Simulation summary

With HSE, we obtain for a neutral vacant Cs site in Cs2TeCl4Br2 in I4/mmm (calculated in a cell of 36 atoms) (remark: doubtful: the cell, or its vacuum, may be too small for this result) a calculated widest gap near the Fermi level of 2.727 eV. With r²SCAN, we obtain for a (001)-oriented film of dysprosium titanium germanide (DyTiGe) (t ≈ 8 Å, outermost Dy atoms replaced with Er) a net magnetic moment of 1.14 μB/atom.